Computed values

formula & symmetry & system & method & remark & E_vac − E_CBM [eV] & experiment \\
\hline
InGaS3 & Cm & (010) surface, 3.8 Å film & GGA-PBEsol & - & 4.57 & - \\
Sb3Ga3Se6TeS2 & - & 2D slab & HSE06@PBE & doubtful & 4.34 & - \\
Al2CS & R3m, no. 160 & (11-20) slab, 6.9 Å thick film & GGA-PBE & - & 3.71 & - \\
monoclinic AlNbO4 & C2/m, no. 12 & (100) slab, 11.6 Å thick film & GGA-PBE & - & 4.46 & - \\
orthorhombic PbF2 & - & (001) slab, 15.3 Å thick film & r²SCAN+rVV10 & - & 1.74 & - \\
AlGa5Se6 & - & 2D slab & vdW-DF-cx & doubtful & 3.73 & - \\
GaAlNAs & P3m1, no. 156 & (11-20) slab, 5.3 Å thick film & GGA-PBE & - & 4.21 & - \\
rutile GeO2 & - & (100) slab, 4.4 Å thick film & PBE+D3(BJ) & - & 6.41 & - \\
Mg3ZnO4 & P4/mmm, no. 123 & (110) slab, 6.4 Å thick film & HSE & - & 2.14 & - \\
KMgAs & P63mc, no. 186 & (11-20) slab, 4.5 Å thick film & HSE06@PBE & - & 1.83 & - \\
Na3As-type Li3P & - & (11-20) slab, 10.6 Å thick film & PBE+D3 & - & 3.30 & - \\
In2Ga2S3Te & Cm & sheet, 2 layers & HSE06@PBE & - & 4.07 & - \\
MgCdZnO3 & Cm, no. 8 & (010) slab, 10.0 Å thick film & GGA-PBEsol & - & 4.45 & - \\
ZrTiO4 & P2/c, no. 13 & (001) slab, 5.2 Å thick film & vdW-DF-C09 & - & 3.08 & - \\
monoclinic HfO2 & P21/c & (010) surface, 7.8 Å film & GGA-PBE & - & 1.73 & HfO2 (phase not stated): electron affinity = 2.5 eV \\
Ag2HgSiTe4 & I-42m, no. 121 & (100) slab, 12.6 Å thick film & rev-vdW-DF2 & - & 4.50 & - \\